Calculated properties

Zn2TiO4 (P4122) by DFT-r2SCAN => magnetization M 0.0 μ_B/atom
RbHClF (#8) by DFT-PBEsol => magnetization M 0.0 μ_B/atom
Zn<sub>4</sub>BaLi<sub>4</sub> (#164) by DFT-PBEsol => magnetization M 0.0 μ_B/atom
Li5Cu5Zn6Ga4 (I-4) by DFT-r2SCAN => magnetization M 0.0 μ_B/atom
orthorhombic lanthanum indium oxide by DFT-r2SCAN => magnetization M 0.0 μ_B/atom
moncheite (platinum ditelluride) by DFT-r2SCAN => magnetization M 0.0 μ_B/atom
Sc<sub>3</sub>BN (#156) by DFT-r2SCAN => magnetization M 0.0 μ_B/atom
Cu3NbSe2S2 (P-42m) by r2SCAN+rVV10 => magnetization M 0.0 μ_B/atom
Cs4(N3)3Br (P4/mbm) by DFT-r2SCAN => magnetization M 0.0 μ_B/atom
phosphorus(III) iodide (PI<sub>3</sub>) (#173) by r2SCAN+rVV10 => magnetization M 0.0 μ_B/atom
Li2MgPb3 (Cmmm) by DFT-r2SCAN => magnetization M 0.0 μ_B/atom
CuLa<sub>2</sub>KTeS<sub>3</sub> (#160) by DFT-r2SCAN => magnetization M 0.0 μ_B/atom